Within rev-vdW-DF2, TaCl5 adsorbed on Al-terminated Al3Ta(110) precovered with 4.3 I per nm² (1.4 nm² cell) is found to have a q_Bader(ads) of -0.45 e, a Δφ on adsorption of 0.15 eV and an upper end of the adsorbate's harmonic vibrational spectrum of 376 1/cm. Within rev-vdW-DF2, the molybdenum acetylacetonate complex Mo(acac)2 adsorbed on Mo(111) (acac: acetylacetonate) is found to have a q_Bader(ads) of -2.19 e, a ΔΦ_ads at an area of 1.55 nm² per adsorbate of -0.31 eV and an upper end of the adsorbate's harmonic vibrational spectrum of 3005 1/cm. Within r²SCAN+rVV10, WCl5 on the GaN(0001) surface with 3/4 ML OH and 1/4 ML H2O on the top Ga atoms (coverage 0.95 per nm², intact) (remark: the slab has an unscreened polarization field; the surface is metastable, as it has a lower form; at best metastable, as a reacted form is lower in r2SCAN+rVV10; a bond of the surface opens) is found to have a total Bader charge summed over the adsorbate atoms, net of nuclear charge of -0.33 e, a vacuum level shift upon adsorption of 1.76 eV and an adsorbate magnetic moment, Hirshfeld spin analysis, magnitude of 1.01 μ_B. SiMe3(NMe2) adsorbed on α-cristobalite SiO2(101) with 4.9 NH2 per nm² (coverage 0.61 per nm², intact) was studied in r²SCAN+rVV10 (remark: the surface is metastable, as it has a lower form), where its total Bader charge summed over the adsorbate atoms, net of nuclear charge equals 0.02 e and its vacuum level shift upon adsorption equals 0.02 eV. AlH(CH3)2 adsorbed on Al/Rh-terminated RhAl(110) precovered with 15.8 Rh per nm² (1.01 nm² cell) was studied in rev-vdW-DF2 (remark: a bond is so stretched that an adsorbate may be little more than its pieces; a pose with a barely broken bond is lower; an adsorbed state may be short-lived; it may split as it lands), where its q_Bader(ads) equals 0.93 e, its Δφ on adsorption equals -0.53 eV and its upper end of the adsorbate's harmonic vibrational spectrum equals 3021 1/cm. SiH2I on CH2CHCH2-precovered (2.9 nm⁻²) Ni-terminated δ-Ni2Si(100), b<a<c (1.05 nm² cell) was studied in rev-vdW-DF2, where its q_Bader(ads) equals 0.01 e, its Δφ on adsorption equals 0.12 eV and its upper end of the adsorbate's harmonic vibrational spectrum equals 2096 1/cm. SiMe3(NMe2) adsorbed on Cu(100), with half a layer of Cl in fourfold hollows (c(2×2)) (coverage 0.99 per nm², intact) was studied in r²SCAN+rVV10, where its total Bader charge summed over the adsorbate atoms, net of nuclear charge equals 0.12 e and its ΔΦ equals -0.53 eV. Within rev-vdW-DF2, Co(PF3)4 adsorbed on Co/Si-terminated CoSi2(110) (remark: some starts fell apart, so it may be short-lived) is found to have a q_Bader(ads) of -0.57 e, a ΔΦ_ads at an area of 1.62 nm² per adsorbate of 0.57 eV and an upper end of the adsorbate's harmonic vibrational spectrum of 857 1/cm. the cyclo-CCCHCHCHCH adsorption structure on Ir(100) was studied in rev-vdW-DF2, where its q_Bader(ads) equals -0.35 e, its ΔΦ_ads at an area of 1.19 nm² per adsorbate equals -0.75 eV and its upper end of the adsorbate's harmonic vibrational spectrum equals 3099 1/cm. Si2H6 adsorbed on silicon-terminated PtSi(011) (lattice axes b < a < c) with a precoverage of 6.3 Cl per nm² (1.58 nm² cell) was studied in rev-vdW-DF2, where its q_Bader(ads) equals 0.01 e, its Δφ on adsorption equals 0.02 eV and its upper end of the adsorbate's harmonic vibrational spectrum equals 2165 1/cm. SiH3SiHSiH3(ads) on (Co,Si)-terminated CoSi(100) with CH2CHCH2(ads) already present at 3.4 nm⁻² (1.17 nm² cell) was studied in rev-vdW-DF2 (remark: the layer rearranges into a higher form than its reference, and a lower one may exist), where its q_Bader(ads) equals -0.10 e, its Δφ on adsorption equals 0.37 eV and its upper end of the adsorbate's harmonic vibrational spectrum equals 2143 1/cm. Hf(NEtMe)4 adsorbed on bare Si0.5Ge0.5(100), with buckled dimers (p(2×2)) (coverage 0.41 per nm², intact) was studied in r²SCAN+rVV10 (remark: one random arrangement of the alloy), where its total Bader charge summed over the adsorbate atoms, net of nuclear charge equals -0.27 e and its vacuum level shift upon adsorption equals -0.94 eV.